Compound; Space group; Method; Median phonon energy weighted by contribution to the resistivity at 77 K [meV]
C₃OTi₄; R3̄m, rhombohedral; r2SCAN meta-GGA; 25